Computed values

Crystal, Symmetry, Case, Theory, Remark, Result
solid SiH4, -, "molecular crystal, space group P212121, 4 formula units per primitive cell, hypothetical packing copied from the Ge analogue", PBE0-D4//rev-vdW-DF2, the same calculation in rev-vdW-DF2 missed its lab check on differences between like compounds; melting and decomposition are ignored; the crystal has an imaginary mode, log10 of the vapor pressure in Pa at -175 °C 1.5; log10 of the vapor pressure in Pa at -125 °C 4.8; log10 of the vapor pressure in Pa at 25 °C 8.0; temperature giving 1 Torr saturation vapor pressure over the solid 105 K
clean Ru(0001), -, "W atom (in Cl3W; bonded to 3 Cl, and to 3 Ru of the surface) of reacted WCl5 (split into Cl3W (on Ru) and 2 × Cl (on Ru)), adsorbate coverage of 0.99 per nm²", r²SCAN on r²SCAN+rVV10 geometries, other products may be lower, "net Bader charge of the tungsten atom in the ground state 1.43 e; final-state Bader charge of W, including the core-hole charge 0.99 e; screening electrons gained by the adsorbate with the core hole (Bader count, which overstates charge transfer) 1.30"
H:Si₀.₅Ge₀.₅(100)-2×1 with both atoms of every dimer singly H-terminated, -, "band of the Si-H stretch of SiH bonded to two Ge and Si (one mode per cell) at the reacting site before the step Si-H* + MoO2Cl2 → Si-MoO2Cl* + HCl, simulation cell of 1.2 nm²", r²SCAN+rVV10, one random arrangement of the alloy, ν̃_harm 2158 cm-1; anharmonic vibrational frequency in the Morse approximation 2077 cm-1; harmonic vibrational frequency upon H-to-D isotopic substitution 1553 cm-1
Zr(NMe2)4 adsorbed on amorphous Al2O3 with 7.2 F per nm², -, "coverage 0.45 per nm², intact", ωB97M-V//r²SCAN+rVV10, "not checked against measurements; one small patch, and a learned potential made the glass; the surface is metastable, as it has a lower form; a bond of the surface opens", binding energy to the surface (negative if bound) -3.21 eV
B3-type AlN with cation-site occupancies of 12.5% Zn and 12.5% Ti, -, "relaxed lattice parameters and positions (zero stress), one Al₃₆Zn₆Ti₆N₄₈ SQS, no configurational averaging", r²SCAN+rVV10, -, cell volume per cation 21.56 Å³
α-quartz GeO2, P3121, "B on O's site, in the growth that favours it most, with chemical potentials relative to the elements of -2.39 eV for B and -2.64 eV for O", r²SCAN with HSE06 band edges, not checked against measurements, "E_f(q = +2, EF = E_VBM) -1.90 eV; E_f(q = +1, EF = E_VBM) 0.07 eV; E_f(q = -1, EF = E_VBM) 8.90 eV; formation energy with the Fermi level at midgap 2.81 eV"
amorphous In-Ga-Zn-O (In:Ga:Zn = 4:1:1), -, "O atom (bonded to 2 In and 1 Ga; 3.70 Å from the defect) at an O vacancy holding one H (charge -1; as H on metal; the missing O was bonded to 4 In; nearest metals In at 1.8 Å, In at 2.0 Å, In at 2.6 Å, In at 2.8 Å and In at 3.4 Å)", LAK on r²SCAN geometries, "such values missed their lab check; a learned potential made the glass; it may ionize in a larger cell; metals trap two of the electrons, and in HSE06 such forms are almost never as stable as charge +1", C_Q (e²qQ/h) of ¹⁷O 4.72 MHz
gaseous [SrF2]2, -, -, PBE0-D3(BJ), -, "dipole moment 11.30 D; HOMO level -7.93 eV; computed HOMO-LUMO energy gap 6.20 eV; ZPE 17.7 kJ mol⁻¹; standard molar entropy at 298 K 393 J/(mol K); strongest infrared absorption peak, harmonic wavenumber 371 cm-1"
amorphous In-Zn oxide (In:Zn = 1:3), -, "In atom (bonded to 5 O; 3.42 Å from the defect) at interstitial H (charge -1; as H on metal; nearest metals Zn at 1.6 Å, Zn at 1.8 Å, Zn at 1.8 Å, Zn at 2.5 Å and Zn at 3.3 Å)", DFT (r2SCAN), "such values missed their lab check, which had only other elements; a learned potential made the glass; usually not the lowest form at this charge; the sign means little, as η is near 1", C_Q (e²qQ/h) of ¹¹⁵In -255 MHz; quadrupolar asymmetry 0.97
amorphous Ga₂O₃, -, "Ga atom (neighbours O at 1.89, 1.90, 1.94, 1.95 and 1.95 Å; nearest metal Ga at 2.89 Å; 4.93 Å from the defect) at an O vacancy (charge +1; the missing O was bonded to 3 Ga; nearest metals Ga at 1.8 Å, Ga at 1.9 Å, Ga at 2.2 Å, Ga at 3.4 Å and Ga at 3.5 Å)", HSE06 on r²SCAN geometries, a learned potential made the glass; this form is never the stable one in HSE06, atomic s spin population ρs in the PAW sphere 0.002 electrons; np↑ − np↓ within the atomic PAW sphere 0.003 electrons; d-projected spin population within the atomic PAW sphere 0.001 electrons
substitutional W at the Ru site 2.1 Å below the Al/Ru-terminated RuAl(110) surface, -, -, rev-vdW-DF2, this method missed its lab check on pure metals, substitution energy of W for Ru relative to bulk W and bulk Ru 0.33 eV; ΔE_seg (this site minus the equivalent site at 4.2 Å depth) -0.96 eV
methyl-terminated OSG (SiCOH) with Me/Si = 1.0 (Si₂₂C₂₂O₃₃H₆₆ cell), -, "one H2 molecule, diffusion bottleneck in a single cell, its center 1.28 Å from the closest atom of the guest-free glass, closest contact d(H···H) = 2.20 Å", r²SCAN on r²SCAN+rVV10 geometries, not checked against measurements; the glass is a bond-switching model, "permeation barrier (highest point on the lowest-barrier path through the glass, relative to the free gas) 0.26 eV; percolation barrier for diffusion through the glass, measured from the deepest site 0.29 eV"
amorphous InGaZnO₄, -, "In atom (neighbours O at 2.15, 2.17, 2.23 and 2.25 Å; nearest metal Ga at 2.96 Å; 3.87 Å from the defect) with the most spin in its sphere at an O vacancy holding one H (charge 0; as H on metal; the missing O was bonded to 2 In and 1 Ga; nearest metals Ga at 2.1 Å, Ga at 2.3 Å, In at 2.5 Å, In at 2.7 Å and In at 3.4 Å)", DFT (r2SCAN), a learned potential made the glass; it may ionize in a larger cell; this form is never the stable one in HSE06, atomic s spin population ρs in the PAW sphere 0.204 electrons; np↑ − np↓ within the atomic PAW sphere 0.050 electrons; d-projected spin population within the atomic PAW sphere -0.003 electrons
fcc Ca, -, -, TASK, not checked against measurements, "total Fermi surface area, summed over both spins 18.5 Å⁻²; average carrier speed at the Fermi level 6.13 ×10⁵ m/s; N(EF) 1.02 states/(eV atom)"
gaseous RuOI2, -, name: diiodooxoruthenium, PBE0-D3(BJ)//ωB97X-D3(BJ), not checked against measurements; a ground state's spin is unsure, vertical ionization potential 8.75 eV; first adiabatic ionization energy 8.78 eV; electron affinity (adiabatic) 3.08 eV
amorphous In-Ga-Zn oxide (In:Ga:Zn = 2:2:1), -, "Ga atom (neighbours O at 1.82, 1.83, 1.88 and 1.92 Å; nearest metal Ga at 3.08 Å; 2.44 Å from the defect) at interstitial H (charge 0; as H on metal; nearest metals In at 2.3 Å, Ga at 2.3 Å, In at 2.4 Å, Ga at 2.4 Å and Ga at 2.9 Å)", HSE06 on r²SCAN geometries, a learned potential made the glass; this method's Ga and In couplings were 30 to 70% too small in two measured radicals; the isotropic part lacks core polarization; this form is never the stable one in HSE06, isotropic hyperfine coupling a_iso of gallium-69 -43.9 MHz; smallest-magnitude principal value of the ⁶⁹Ga hyperfine tensor -42.9 MHz; ⁶⁹Ga hyperfine tensor eigenvalue of second-largest magnitude -44.2 MHz; largest-magnitude principal value of the ⁶⁹Ga hyperfine tensor -44.6 MHz
freestanding (112)-oriented tetragonal ZrO₂ (P42/nmc) thin film with a thickness of 8 cation layers, -, "2 adsorbed H₂O per face per 37 Å² surface unit cell, indices based on a 3.6 × 3.6 × 5.2 Å unit cell", LDA on r²SCAN+rVV10 geometries, not checked against measurements; it may have no barrier to the lower form; sensitive to the arrangement of H; only metastable, unsigned vacuum potential jump ΔV_vac between opposite faces 0.00 eV
gaseous B(SiCl3)Cl2, -, name: dichloro(trichlorosilyl)borane, ωB97X-D3(BJ), -, zero-point vibrational energy (ZPVE) 0.353 eV; lowest harmonic vibrational wavenumber 2 cm-1; highest harmonic frequency 983 cm-1
bilayer of GaSe-type In2SSe (S-In-In-Se from the bottom) on InSe in AbbA AbbA stacking, -, "stacking written from the bottom layer up, anion sites capitalized, lattice mismatch fully accommodated by strain", HSE06-D3(BJ) on r²SCAN+rVV10 geometries, "not checked against measurements; sensitive to the layer spacing, which this method didn't relax", E_rel (reference: AbbA BccB stacking) 135.84 meV per unit cell
"substrate-free Hf₀.₅Zr₀.₅O₂ film with a thickness of 5 cation layers, cut parallel to the (111) plane of the polar Pca21 crystal", -, "P ∥ c, alt. Hf/Zr planes, O swapped for 2 Cl on both sides, 1× per side per 45 Å²", r²SCAN+rVV10, the same calculation in HSE06 missed its lab check; it may have no barrier to the lower form; only metastable; the k-mesh can miss a band edge, "bulk-referenced ionization potential of the positively polarized surface 6.80 eV; IP (bulk VBM, P⁻ surface) 9.00 eV"
"gallium zinc oxide (amorphous, 1 Ga per 1 Zn)", -, "O atom (neighbours Zn at 1.95 Å (which has 4 O), Ga at 1.97 Å (4 O), Zn at 2.00 Å (4 O), Ga at 2.01 Å (4 O); 2.06 Å from the defect) at an O vacancy (charge +2; the missing O was bonded to 1 Ga and 2 Zn; nearest metals Ga at 1.8 Å, Zn at 2.1 Å, Zn at 2.2 Å, Ga at 3.2 Å and Zn at 3.5 Å)", LAK on r²SCAN geometries, such values missed their lab check; a learned potential made the glass, C_Q (e²qQ/h) of ¹⁷O 1.71 MHz; quadrupolar asymmetry 0.44
O vacancy in the vicinity of the a-InGa₃Zn₂O₈/a-HfO₂ interface, -, "distance to interface 1 = 2.5 Å, in a-InGa₃Zn₂O₈, nearest neighbors 2 × Ga, 1 × In", HISS, one site in one model; one charge is only metastable; the glass itself may hold the carrier; includes a wider rearrangement of the stack; not converged with the cell's size; a lower structure may be missing; the same calculation in HSE06 missed its lab check, Fermi level above the amorphous InGa₃Zn₂O₈ VBM at which charge states +2 and +1 have equal formation energy 3.94 eV
the aqueous oxidation of the Ge-Ge bond of GeH3-GeH3 (a cluster model of germanium) by HO2⁻, -, "3 further explicit waters, etchant at 1 mol/L, one-step oxidation", LC-ωPBE-D3(BJ)/SMD//B3LYP-D4, this method missed its lab check; the change with temperature is unreliable; ωB97M-V's barriers for Ge and SiGe are far above those from measured etch rates, common logarithm of the transition-state theory (TST) rate per bond per second in 1 molar etchant at 80 °C -10.7
dipolar dissociation (DD) channel e⁻ + MoCl₅ → Cl⁻ + [MoCl₄]⁺ + e⁻ (gas phase), -, -, ωB97M-V//ωB97X-D3(BJ), not checked against measurements, 0 K thermochemical threshold energy 7.07 eV
amorphous HfO₂ with 6.7 OH/nm², -, "isopropanol adsorbed, at a gas pressure of 10 Pa, in a 1.19 nm² simulation cell", transition-state theory on ωB97M-V//r²SCAN+rVV10, not checked against measurements; one patch of a glass that a learned potential made, "base-10 logarithm of the equilibrium fractional coverage of the intact adsorbate at 250 °C, without reactions -1.3"
hydrogenated amorphous carbon (a-C:H) with 36% H (modelled as C96H54), -, "reaction C=C + HF → C(F)-CH of one molecule with one C=C bond, at one 1.34 Å bond picked for a low transition state, with the attacked C bonded to 3 C, and the double bond's other C to 1 H and 2 C at angles of 116° and 128° to the bond, in the product", r²SCAN+rVV10, the glass is a bond-switching model, distance from the attacked C to the double bond's other C 1.54 Å; C(attacked)–F(molecule) distance 1.47 Å; r(F_mol···H_transferred) 2.11 Å; distance from the double bond's other C to the transferred H 1.09 Å
chlorine adatom on a clean titanium (0001) surface, -, 0.84 adsorbates per nm², r²SCAN+rVV10, the slab's magnetism is unchecked; the slab's magnetism is probably much exaggerated, "shortest interfacial Cl-Ti bond, adsorbate Cl to substrate Ti 2.50 Å"
clean Rh(111), -, "Cl atom (bonded to Ta, and to Rh of the surface; one of 2 alike) of intact adsorbed TaCl5, adsorbate coverage of 1.01 per nm²", PBEsol ΔSCF on r²SCAN+rVV10 geometries, "its lab check passed, but had no case like this", binding energy Eb of the chlorine 2p3/2 level with respect to the Fermi energy after calibration to one experimental line 198.82 eV
*SiH₃CH₃ → *CH₃ + *SiH₃ on the Si-terminated (110) facet of Mo₃Si, -, -, rev-vdW-DF2, -, "transition-state C–Si bond length for the bond being broken 2.26 Å; ν_imag of the transition state (magnitude, slab frozen) 290 cm-1; q_Bader(ads) at the TS -0.58 e; E_ZPE(TS) − E_ZPE(IS) -0.04 eV"
perovskite SrTiO3 with 4 Ba for Sr in 8 formula units, -, "one quasi-random cell, (001) film at -1% biaxial strain, space group P42mc, pseudocubic axes a ≤ b", r²SCAN+rVV10, not checked against measurements; for one orientation of the dopants, a 3.911 Å; unit-cell dimension b 3.911 Å; length of lattice vector c 4.008 Å; V_cell/Z 61.29 Å³; avg. ∠M–X–M (X = anion linking MX₆ octahedra) 174.0 degrees
c-BN, -, "C substituting for N next to a N vacancy defect (C_N–v_N), lowest-energy configuration for each charge state", DFT (r2SCAN), not checked against measurements, "min eig(Pij), elastic dipole tensor, q = +1, EF − E_VBM = 0 (positive for expansion) 6.1 eV; intermediate principal value of the force dipole tensor (elastic dipole, positive for dilation of the crystal) in the +1 charge state, EF at the valence band top 8.9 eV; maximum eigenvalue of the elastic dipole tensor Pij for q = +1 and EF = E_VBM (positive = expansive) 11.4 eV"
ZB GaAs, -, "interstitial Ir atom (Irᵢ), N↑ − N↓ equivalent to 1 μB at q = +2 and 2 μB at q = +1", HSE06 + one-dimensional multiphonon theory, "the spin is unsure; from an extrapolated curve; such values missed their lab check badly, and real capture can be far faster", "hole-capture cross section of the +1 charge state at 300 K, direct multiphonon process 2.3e-15 cm²; hole-capture cross section of the +1 charge state at 150 K, direct multiphonon process 1.5e-15 cm²; hole-capture cross section of the +1 charge state at 450 K, direct multiphonon process 2.5e-15 cm²; hole capture coefficient Cp at 300 K by direct multiphonon capture, initial charge state +1 3.6e-08 cm³/s; Ea of the hole-capture cross-section σp(T) around 300 K (initial charge state q = +1) 0.01 eV"